Computed values

Co3PtCu4 [P2/m]; r2SCAN; density of states within about 0.2 eV of the Fermi level: 0.611 states/eV per atom; spin polarisation near the Fermi level: -54.62 %; largest spin moment on one atom: 1.969 μB